Simulation summary

Cu$_3$TlS$_2$ [#12], (100) slab, t$_{film}$ = 13.3 Å
functional: DFT (r2SCAN)
mean NN distance: 2.427 Å
separation of the film's two opposite outermost atomic planes: 11.80 Å
shortest nearest-neighbor distance: 2.190 Å

MoTa$_2$ [#139], (110) slab, t$_{film}$ = 4.5 Å
functional: DFT (r2SCAN)
mean NN distance: 2.602 Å
separation of the film's two opposite outermost atomic planes: 2.157 Å
shortest nearest-neighbor distance: 2.602 Å

SrLaNiO4 [I4mm], (100) surface, 3.8 Å film
functional: DFT (r2SCAN)
mean NN distance: 2.067 Å
separation of the film's two opposite outermost atomic planes: 2.934 Å
shortest nearest-neighbor distance: 1.900 Å

AlSiP3 [Pnma], (100) surface, 8.8 Å film
functional: hybrid DFT (HSE06)
mean NN distance: 2.247 Å
separation of the film's two opposite outermost atomic planes: 7.608 Å
shortest nearest-neighbor distance: 2.157 Å

Nb2MoCo [P4/mmm], (110) surface, 4.5 Å film
functional: DFT-PBEsol
mean NN distance: 2.456 Å
separation of the film's two opposite outermost atomic planes: 2.143 Å
shortest nearest-neighbor distance: 2.415 Å

Ru$_2$LaGeSi [#107], (100) slab, t$_{film}$ = 4.2 Å
functional: DFT (r2SCAN)
mean NN distance: 2.462 Å
separation of the film's two opposite outermost atomic planes: 2.692 Å
shortest nearest-neighbor distance: 2.341 Å

IrSbAs [#14], (110) slab, t$_{film}$ = 8.5 Å
functional: DFT (r2SCAN)
mean NN distance: 2.461 Å
separation of the film's two opposite outermost atomic planes: 8.615 Å
shortest nearest-neighbor distance: 2.312 Å

In$_2$SbSe [#123], (110) slab, t$_{film}$ = 5.9 Å
functional: DFT (r2SCAN)
mean NN distance: 2.862 Å
separation of the film's two opposite outermost atomic planes: 3.761 Å
shortest nearest-neighbor distance: 2.756 Å